{"formula": "Ti5Al2C3", "sg": "R-3m", "xc": "r²SCAN", "hexagonal lattice constant a [Å]": 3.063, "lattice parameter c (hexagonal setting) [Å]": 48.525}
{"formula": "a random wurtzite Al0.917Sc0.083N alloy", "xc": "r²SCAN", "cell parameter a [Å]": 3.146, "lattice constant c [Å]": 4.993, "average aluminum-nitrogen bond length [Å]": 1.897, "average nitrogen-scandium bond length [Å]": 2.057}
{"formula": "SrPd2Bi2", "sg": "P4/nmm", "xc": "r²SCAN", "remark": "without dispersion, so weakly bound layers or chains may lie too far apart", "unit cell dimension a [Å]": 4.846, "c-axis lattice parameter [Å]": 10.893}
{"formula": "polar orthorhombic (Pca21) ZrO2 with La on 3.12% of the cation sites, Gd on 3.12% of the cation sites and compensating vacancies on 1.56% of the O sites", "case": "stress-free, one quasi-random Zr30LaGdO63 cell", "xc": "LDA", "remark": "not checked against measurements", "a-axis length [Å]": 5.231, "unit-cell dimension along the b axis [Å]": 5.034, "c-axis lattice parameter [Å]": 5.066}
{"formula": "ZrRe2", "sg": "P63/mmc", "xc": "r²SCAN", "unit cell dimension a [Å]": 5.273, "c-axis lattice parameter [Å]": 8.655, "lab value": "a = 5.26, c = 8.6 Å (C14)"}
{"formula": "polar orthorhombic (Pca21) ZrO2 with Er on 6.25% of the cation sites and compensating vacancies on 1.56% of the O sites", "case": "(001) film at +2% biaxial strain, one quasi-random Zr30Er2O63 cell", "xc": "r²SCAN", "remark": "not checked against measurements", "a-axis length [Å]": 5.400, "unit-cell dimension along the b axis [Å]": 5.188, "c-axis lattice parameter [Å]": 5.067}
{"formula": "wz-AlN:Sr,Ge with 4.17% Sr and 4.17% Ge as percentages of all cation sites", "case": "stress-free, one quasi-random Al44Sr2Ge2N48 cell", "xc": "r2SCAN+rVV10", "remark": "not checked against measurements", "a-axis length [Å]": 3.138, "c-axis lattice parameter [Å]": 5.029}
{"formula": "a random wurtzite Al0.75Sc0.25N alloy", "xc": "r²SCAN", "cell parameter a [Å]": 3.224, "lattice constant c [Å]": 5.005, "average aluminum-nitrogen bond length [Å]": 1.907, "average nitrogen-scandium bond length [Å]": 2.074}
{"formula": "oxygen-deficient ferroelectric o-phase HfO2 (Pca2_1), uncompensated, O-site vacancy fraction 1.56%", "case": "(001) film at +2% biaxial strain, Hf32O63 cell", "xc": "GGA-PBEsol", "remark": "not checked against measurements", "a-axis length [Å]": 5.331, "unit-cell dimension along the b axis [Å]": 5.117, "c-axis lattice parameter [Å]": 4.972}
{"formula": "wz-AlN:Ca,Si with 16.7% Ca and 16.7% Si as percentages of all cation sites", "case": "(0001) film at 0% biaxial strain, one quasi-random Al32Ca8Si8N48 cell", "xc": "LDA", "remark": "not checked against measurements", "a-axis length [Å]": 3.162, "c-axis lattice parameter [Å]": 5.035}
{"formula": "vacancy-compensated Sr-doped Pca2₁ ZrO2, Sr on 3.12% of cation sites and vacancies on 1.56% of O sites", "case": "(111) film at +1% biaxial strain, one quasi-random Zr31SrO63 cell", "xc": "r2SCAN+rVV10", "remark": "not checked against measurements", "a-axis length [Å]": 5.304, "unit-cell dimension along the b axis [Å]": 5.086, "c-axis lattice parameter [Å]": 5.122}
{"formula": "HfO2:(Sc,Ta) in the polar Pca2₁ phase, on 12.5% and 12.5% of cation sites respectively", "case": "stress-free, one quasi-random Hf24Sc4Ta4O64 cell", "xc": "HSE06", "remark": "not checked against measurements", "a-axis length [Å]": 5.230, "unit-cell dimension along the b axis [Å]": 5.007, "c-axis lattice parameter [Å]": 5.043}